Q: What does LDA give for Cu4OS (P-43m, no. 215) (remark: doubtful)?
A: The average electronic part of the relative permittivity is 9.766.